[B3LYP-D4/C-PCM with no outer waters] aqueous [In(NH3)3(OH)(H2O)2]²⁺ ion, octahedral, singlet: shortest bond length from In to ammonia = 2.255 Å, longest bond length from In to ammonia = 2.268 Å, d(In–OH) = 2.076 Å, In–O_w bond distance = 2.343 Å